First-principles data

crystal & symmetry & functional & result & experiment \\
\hline
half-Heusler TaFeSb & F4̄3m & r²SCAN & density ρ 11.52 g/cm3; energy relative to competing phases -55 meV/atom; cohesive energy (E_coh) 5.24 eV/atom & - \\
KAcSnS₄ & P2₁ & r²SCAN & density ρ 4.02 g/cm3; cohesive energy (E_coh) 4.26 eV/atom & - \\
ZnNi₄O₅ & I4/m & r²SCAN & density ρ 6.89 g/cm3; energy relative to competing phases 25 meV/atom; cohesive energy (E_coh) 4.66 eV/atom & - \\
SiP₂O₇ & P2₁/c & r²SCAN & density ρ 3.56 g/cm3; energy relative to competing phases 63 meV/atom; cohesive energy (E_coh) 5.58 eV/atom & density = 3.046 g/cm³ (AIII, monoclinic, single crystal, X-ray density, X-ray diffraction) \\
CsAgHfS₃ & Cmcm & r2SCAN+rVV10 & density ρ 5.77 g/cm3; energy relative to competing phases 45 meV/atom; cohesive energy (E_coh) 4.67 eV/atom & - \\
BaCd₂Ge₂ & I4/mmm & r2SCAN+rVV10 & density ρ 6.84 g/cm3; energy relative to competing phases -18 meV/atom; cohesive energy (E_coh) 3.04 eV/atom; density of states at the Fermi level 0.17 per eV per atom & - \\
1T-TiTe2 & P-3m1 & r²SCAN & density ρ 5.82 g/cm3; energy relative to competing phases -36 meV/atom; cohesive energy (E_coh) 3.90 eV/atom; density of states at the Fermi level 0.39 per eV per atom & density = 6.34 g/cm³ (hexagonal), cohesive energy = 3.84 eV per atom (heats of formation) \\
Tl₄O & P3̄m1 & r2SCAN+rVV10 & density ρ 11.15 g/cm3; energy relative to competing phases 50 meV/atom; cohesive energy (E_coh) 2.79 eV/atom; density of states at the Fermi level 0.34 per eV per atom & - \\
NaLiBe2F6 & Pbca & r²SCAN & density ρ 2.72 g/cm3; energy relative to competing phases -9 meV/atom; cohesive energy (E_coh) 4.92 eV/atom & - \\
Hf₃Ni₃Sb₄ & I4̄3d & r²SCAN & density ρ 10.76 g/cm3; energy relative to competing phases 47 meV/atom; cohesive energy (E_coh) 4.93 eV/atom & - \\
ZnSO4 & I-4 & r2SCAN+rVV10 & density ρ 3.16 g/cm3; cohesive energy (E_coh) 4.27 eV/atom & ZnSO4 (Pnma): density = 3.8 g/cm³, cohesive energy = 2389 kJ/mol (standard enthalpy of atomisation at 298 K) \\
LaRhAl₄Si₂ & P4/mmm & r²SCAN & density ρ 4.64 g/cm3; energy relative to competing phases -49 meV/atom; cohesive energy (E_coh) 4.82 eV/atom; density of states at the Fermi level 0.30 per eV per atom & - \\
Rb2WS4 & Pnma & r²SCAN & density ρ 3.69 g/cm3; energy relative to competing phases -136 meV/atom; cohesive energy (E_coh) 4.22 eV/atom & - \\
Rh₂HgSn & Fm3̄m & PBEsol & density ρ 13.30 g/cm3; density of states at the Fermi level 0.85 per eV per atom & - \\
Li₂CN₂ & I4/mmm & r²SCAN & density ρ 1.54 g/cm3; energy relative to competing phases -366 meV/atom; cohesive energy (E_coh) 4.83 eV/atom & density = 1.51 g/cm³ (tetragonal) \\
YAuSe₂ & R3̄m & r2SCAN+rVV10 & density ρ 6.19 g/cm3; energy relative to competing phases 140 meV/atom; cohesive energy (E_coh) 4.65 eV/atom & - \\